DFT results

Within HISS, Co2B [I4/mmm] is found to have a calculated band gap Eg of 0.0 eV. Experimentally, Co2B (I4/mcm) has a band gap of 0 eV (a metal, no gap). Within PBEsol+SOC, the (100) surface of FePdP [P4/nmm] (10.8 Å film) is found to have a calculated band gap Eg of 0.0 eV. Within HISS, a (100)-oriented surface of magnesium platinum silicide MgPt2Si2 [C2/m] (slab thickness = 9.9 Å) is found to have a calculated band gap Eg of 0.0 eV. Within DFT-HSE06, AgCl6Te [Fm-3m] is found to have a calculated band gap Eg of 0.0 eV. the platinum palladium sulfide Pt5PdS12 [C2/m] was studied in rev-vdW-DF2, where its calculated band gap Eg equals 0.5 eV. Within DFT-HSE06, a (010)-oriented surface of Mg2Se3TeZn2 [Cm] (slab thickness = 4.2 Å) is found to have a calculated band gap Eg of 3.6 eV. Within DFT-HSE06, the (010) surface of MgZn3SSe3 [Cm] (6.0 Å film) is found to have a calculated band gap Eg of 3.4 eV. Within DFT-r2SCAN, intermetallic LaAg3Zn2 [P6_3/mmc] is found to have a calculated band gap Eg of 0.0 eV. Within DFT-HSE06, Ca2O12SeSn2Te [C2] is found to have a calculated band gap Eg of 4.3 eV. Within DFT-HSE06, the (101) surface of RbAuS2 [P4/mbm] (14.5 Å film) is found to have a calculated band gap Eg of 1.9 eV. Within DFT-r2SCAN, β-As2Co2O7 is found to have a calculated band gap Eg of 1.5 eV. A (001)-oriented surface of nickel silicide Ni5Si [Pmmn] (slab thickness = 9.8 Å) was studied in PBEsol+DMFT, where its calculated band gap Eg equals 0.0 eV. Co2NiCu3 [P3m1] was studied in DFT-HSE06, where its calculated band gap Eg equals 0.0 eV. Within HSE06+D3(BJ), a nanosheet of Nb2S7Se3Sn3 [Cm] (1 layer thick) is found to have a calculated band gap Eg of 0.4 eV. A sheet of TiBr2 [C2/m] (1 layer) was studied in rev-vdW-DF2, where its calculated band gap Eg equals 0.3 eV. Within r2SCAN+D3(BJ), a sheet of TiTe [P4/nmm] (4 layers) is found to have a calculated band gap Eg of 0.0 eV. intermetallic SrMgAgSn2 [I-4m2] was studied in DFT-HSE06, where its calculated band gap Eg equals 0.0 eV. Within DFT-HSE06, a (110)-oriented surface of Cl2FRb [P4/mmm] (slab thickness = 14.0 Å) is found to have a calculated band gap Eg of 4.2 eV. Within DFT-HSE06, a film, in (110) orientation, of intermetallic Sc2HfGa (thickness ≈ 9 Å, indices referred to the ordered cell, Al substituted for the outermost Ga) is found to have a calculated band gap Eg of 0.0 eV. Within DFT-HSE06, a (110)-oriented surface of intermetallic Ru3CoNiAl5 [P4mm] (slab thickness = 8.3 Å) is found to have a calculated band gap Eg of 0.0 eV. A (100)-oriented surface of B2C3Tb2 [Cmmm] (slab thickness = 6.6 Å) was studied in DFT-PBEsol, where its calculated band gap Eg equals 0.0 eV. A (111)-oriented surface of yttrium aluminum carbide Y6Al2C [Fm-3m] (slab thickness = 5.5 Å) was studied in HISS, where its calculated band gap Eg equals 0.0 eV. Within revTPSS, GeO2 [Pnma] is found to have a calculated band gap Eg of 3.4 eV. When GeO2 (rutile, P42/mnm) is measured, the band gap is 4.68 eV. Within DFT-r2SCAN, the (110) surface of TiPdNiSn [F-43m] (6.6 Å film) is found to have a calculated band gap Eg of 0.0 eV. Within HSE06+D3(BJ), SbSe2 [R-3m] is found to have a calculated band gap Eg of 0.0 eV. Within SOGGA, the (100) surface of HfTi2N2 [Immm] (9.3 Å film) is found to have a calculated band gap Eg of 0.0 eV. Within TASK, CaAl2Si2-type As2BaMg2 is found to have a calculated band gap Eg of 2.2 eV. the calcium tin oxide CaSnO3 [Cmcm] was studied in DFT-HSE06, where its calculated band gap Eg equals 4.4 eV. Experimentally, CaSnO3 (orthorhombic perovskite, Pnma) has a band gap of 4.4 eV. A (10-10)-oriented surface of chromium iron antimonide CrFe3Sb4 [P-3m1] (slab thickness = 3.4 Å) was studied in DFT-r2SCAN, where its calculated band gap Eg equals 0.0 eV. Ga4Se3Te3 [Cm] was studied in DFT-HSE06, where its calculated band gap Eg equals 1.6 eV. Within DFT-HSE06, a (010)-oriented surface of AgSe4Te [P2/c] (slab thickness = 7.9 Å) is found to have a calculated band gap Eg of 0.0 eV. Within DFT-HSE06, a (001)-oriented surface of indium bromide InBr2 [Pnna] (slab thickness = 10.3 Å) is found to have a calculated band gap Eg of 3.7 eV.